| crystal | space group | case | functional | result | measured |
|---|---|---|---|---|---|
| AlN | F-43m | - | DFT-PBEsol | unit-cell edge length a 4.388 Å; density ρ 3.223 g/cm³; avg. NN distance r_NN 1.900 Å; shortest interatomic distance 1.900 Å | a = 4.38 Å (zincblende, metastable polytype); AlN (P63mc): density = 3.3 g/cm³ (ceramic, 99% purity) |
| rhombohedral PtNi3Si4 | R3 | neutral antisite Pt on the Si sublattice (next to 6 Ni, 1 Pt and 6 Si), supercell size: 32 atoms | DFT (r2SCAN) | average DOS within approximately ±0.4 eV of the Fermi level 0.287 states/eV per atom | - |
| orthorhombic WMoGe2Si2 | Amm2 | neutral Ge vacancy (next to 2 Ge, 2 Mo, 3 Si and 3 W), relative to the pure elements, supercell of 36 atoms | DFT-PBE | defect formation enthalpy ΔH_f 1.65 eV | - |
| hexagonal InGaO3 | - | - | HSE06@PBE | calculated smallest direct gap 3.396 eV | InGaO3 (β-Ga2O3 type, C2/m): band gap = 3.3 eV (approximate) |
| c-BP(110) | - | d_slab = 7.9 Å | hybrid DFT (HSE06) | valence band maximum below the vacuum level 6.19 eV | - |
| Hf2Zr3N5 | Immm | (010) surface, 4.5 Å film | DFT-PBEsol | calculated E_g 0.00 eV | - |
| chalcopyrite CuInSe2(110) | I-42d | d_slab = 6.1 Å | HSEsol | calculated E_g 1.56 eV | bulk CuInSe2 (chalcopyrite, I-42d): band gap = 1.02 eV |
| LuScGeSiO7 | P1 | - | MACE-MPA-0 (machine-learned potential) | polycrystalline transverse sound velocity 3.411 km/s; Θ_D (elastic) 486.9 K | - |